{"formula": "Ga8Rh3Yb3", "sg": "Immm, No. 71", "xc": "DFT (r2SCAN)", "calculated band gap [eV]": 0.0}
{"formula": "CoGeSn", "sg": "F-43m, No. 216", "xc": "DFT (r2SCAN)", "calculated band gap [eV]": 0.0}
{"formula": "Br4CaYb", "sg": "Cmmm, No. 65", "xc": "r2SCAN+rVV10", "calculated band gap [eV]": 1.0}
{"formula": "Cs3AuHF", "sg": "P21/m", "xc": "r2SCAN+rVV10", "calculated band gap [eV]": 2.6}
{"formula": "PrMoO4Br", "sg": "P-1", "xc": "hybrid DFT (HSE06)", "remark": "4f levels left out", "calculated band gap [eV]": 3.1}
{"formula": "CsKNpS3", "sg": "C2/c, No. 15", "xc": "hybrid DFT (HSE06)", "calculated band gap [eV]": 2.2}
{"formula": "IrMgMnO6", "sg": "P-31c, No. 163", "xc": "hybrid DFT (HSE06)", "calculated band gap [eV]": 0.7}
{"formula": "AmB2Li4O6", "sg": "P42/mnm, No. 136", "xc": "hybrid DFT (HSE06)", "calculated band gap [eV]": 0.5}
{"formula": "Mg2Pd2ScZn", "sg": "Pmc21, No. 26", "xc": "DFT (r2SCAN)", "calculated band gap [eV]": 0.0}
{"formula": "F6NpZn", "sg": "Fm-3m, No. 225", "xc": "hybrid DFT (HSE06)", "calculated band gap [eV]": 4.2}
{"formula": "Cl8MnSr2Tl", "sg": "P2/m, No. 10", "xc": "hybrid DFT (HSE06)", "calculated band gap [eV]": 1.0}
{"formula": "KS6TaU", "sg": "P312, No. 149", "xc": "hybrid DFT (HSE06)", "calculated band gap [eV]": 1.7}